Computed values

[PET-MAD-S 1.6 (machine-learned potential)] ZrTaC2 (space group #129), (100)-oriented surface, 9.6 Å film: specific surface energy = 3.44 J m⁻²
[r2SCAN] Pb2CdSeTe2 (space group C2/m), (110) surface, 12.5 Å film: specific surface energy = 0.20 J m⁻²
[mBEEF] Mg3ZnO4 (space group #44), (100)-oriented surface, 5.2 Å film (remark: doubtful: it includes the strain energy of another functional's geometry): specific surface energy = 1.24 J m⁻²
[HSE06] Sr3Bi2 (space group #167), (0001)-oriented surface, 10.8 Å film: specific surface energy = 0.44 J m⁻²
[PBEsol] LuCuSi (space group #194), (11-20)-oriented surface, 6.1 Å film: specific surface energy = 1.97 J m⁻²
[WC] θ-CuGa2 (space group #123), (001)-oriented surface, 11.5 Å film (remark: doubtful: it includes the strain energy of another functional's geometry): specific surface energy = 1.06 J m⁻²
[PET-OMat-S (machine-learned potential)] Sr4Cu2Al3 (space group #12), (010)-oriented surface, 6.0 Å film: specific surface energy = 0.56 J m⁻²
[PBEsol] NaIn2I3 (space group #71), (001)-oriented surface, 21.5 Å film: specific surface energy = 0.15 J m⁻²